Simulation summary

PtCu6 (No. 148)
functional: PET-OMat-S (machine-learned potential)
lowest ω_opt(Γ) (< 0 if imaginary): 112.7 cm⁻¹

BaGa2B2S7 (No. 155)
functional: PBEsol
lowest ω_opt(Γ) (< 0 if imaginary): -151.0 cm⁻¹

Co4RhNi (P-6m2)
functional: r2SCAN+rVV10
lowest ω_opt(Γ) (< 0 if imaginary): 78.43 cm⁻¹

Ti6Sc2N (No. 164)
functional: PET-OMAD-S (machine-learned potential)
lowest ω_opt(Γ) (< 0 if imaginary): 123.0 cm⁻¹

CdGe4Se5 (No. 139)
functional: PET-OMat-S (machine-learned potential)
lowest ω_opt(Γ) (< 0 if imaginary): -101.8 cm⁻¹

La2Rh3Hg (No. 166)
functional: HSE06
lowest ω_opt(Γ) (< 0 if imaginary): 25.57 cm⁻¹

PbAg2S2 (No. 141)
functional: SevenNet-0 (machine-learned potential)
lowest ω_opt(Γ) (< 0 if imaginary): -33.60 cm⁻¹

Hf2TaRu (No. 123)
functional: PBEsol
lowest ω_opt(Γ) (< 0 if imaginary): 99.67 cm⁻¹

V5Pb (No. 65)
functional: PET-MAD-S 1.6 (machine-learned potential)
lowest ω_opt(Γ) (< 0 if imaginary): 104.0 cm⁻¹

gamma-ZrH, +1.6% biaxial (001) strain at constant perpendicular cell length
functional: r2SCAN
lowest ω_opt(Γ) (< 0 if imaginary): 145.8 cm⁻¹

BaCaCu4O6 (No. 25)
functional: MACE-MPA-0 (machine-learned potential)
lowest ω_opt(Γ) (< 0 if imaginary): 54.99 cm⁻¹

C4H12F4O2Se2Sn2 (No. 2), under 2 GPa pressure
functional: rVV10
lowest ω_opt(Γ) (< 0 if imaginary): 61.32 cm⁻¹

MoIrNi (No. 11)
functional: PBEsol
lowest ω_opt(Γ) (< 0 if imaginary): 122.6 cm⁻¹

WMoO6 (Cmmm)
functional: MACE-MPA-0 (machine-learned potential)
lowest ω_opt(Γ) (< 0 if imaginary): -192.3 cm⁻¹

beta-InSe (P63/mmc), -2% uniaxial strain along [0001]
functional: LDA
lowest ω_opt(Γ) (< 0 if imaginary): 22.69 cm⁻¹

CuSnSb (F-43m)
functional: vdW-DF-cx
lowest ω_opt(Γ) (< 0 if imaginary): 80.89 cm⁻¹

C12H6Se6 (C2/c), at 2 GPa
functional: rVV10
lowest ω_opt(Γ) (< 0 if imaginary): 44.37 cm⁻¹

AgReO4 (I41cd)
functional: PBEsol
lowest ω_opt(Γ) (< 0 if imaginary): 20.10 cm⁻¹
direction-averaged optical dielectric constant: 4.036
long-wavelength refractive index n∞ averaged over polarisation directions: 2.009
birefringence (ne − no): 0.109

VMnFe4 (F-43m)
functional: PET-OMat-S (machine-learned potential)
lowest ω_opt(Γ) (< 0 if imaginary): 114.6 cm⁻¹

LaIr2GaSi (No. 107)
functional: PBEsol
lowest ω_opt(Γ) (< 0 if imaginary): 114.0 cm⁻¹

Na2CuSnCl6 (No. 146)
functional: PET-OMat-S (machine-learned potential)
lowest ω_opt(Γ) (< 0 if imaginary): 66.76 cm⁻¹

Ga3PAs2 (No. 119)
functional: r2SCAN
lowest ω_opt(Γ) (< 0 if imaginary): 76.44 cm⁻¹

MnNi8Pt2Pd (No. 38)
functional: MACE-MPA-0 (machine-learned potential)
lowest ω_opt(Γ) (< 0 if imaginary): 78.90 cm⁻¹

MoTi2SnS8 (No. 156)
functional: rVV10
lowest ω_opt(Γ) (< 0 if imaginary): 17.12 cm⁻¹

Ni4GeSi3 (P4mm)
functional: PBEsol
lowest ω_opt(Γ) (< 0 if imaginary): 55.61 cm⁻¹

Mg2Hg2SSe3 (No. 156)
functional: PET-MAD-S 1.6 (machine-learned potential)
lowest ω_opt(Γ) (< 0 if imaginary): 24.40 cm⁻¹

3C-SiC (No. 216), biaxially strained by -1% in the (111) plane
functional: AM05
lowest ω_opt(Γ) (< 0 if imaginary): 797.2 cm⁻¹
direction-averaged optical dielectric constant: 7.007
long-wavelength refractive index n∞ averaged over polarisation directions: 2.647
birefringence (ne − no): 0.016
lab value: unstrained SiC (3C, F-43m): electronic permittivity = 6.52; unstrained SiC (hexagonal (synthetic moissanite), P63mc): size of the birefringence = 0.043 (single crystal, at 589 nm); unstrained SiC (β, F-43m): refractive index = 2.647 (at 589 nm)

Mo4AuGeC2 (No. 187)
functional: r2SCAN
lowest ω_opt(Γ) (< 0 if imaginary): 58.72 cm⁻¹

Ag2HgBr2I2 (P1)
functional: PET-OMat-S (machine-learned potential)
lowest ω_opt(Γ) (< 0 if imaginary): 25.88 cm⁻¹

PbTiTeO6 (No. 188)
functional: MACE-MPA-0 (machine-learned potential)
lowest ω_opt(Γ) (< 0 if imaginary): 50.35 cm⁻¹

W2Mo2CrC5 (No. 38)
functional: PET-OMat-S (machine-learned potential)
lowest ω_opt(Γ) (< 0 if imaginary): 99.38 cm⁻¹

Sn2ZrS6, two-dimensional crystal
functional: PBEsol
lowest ω_opt(Γ) (< 0 if imaginary): 18.40 cm⁻¹